* LiCdAs (F-43m), on the lattice of LiZnAs: PBEsol+D3 electron effective mass 0.06 electron masses